{"formula": "monazite-type CaSeO4", "xc": "G₀W₀@r2SCAN", "computed smallest vertical QP gap minus fundamental QP gap (G₀W₀ without e–h interaction) [eV]": 0.00}
{"formula": "berlinite (AlPO4)", "xc": "G₀W₀@r2SCAN", "computed smallest vertical QP gap minus fundamental QP gap (G₀W₀ without e–h interaction) [eV]": 0.09}
{"formula": "BaSi6ON8", "sg": "Imm2", "xc": "G₀W₀@r2SCAN", "computed smallest vertical QP gap minus fundamental QP gap (G₀W₀ without e–h interaction) [eV]": 0.09}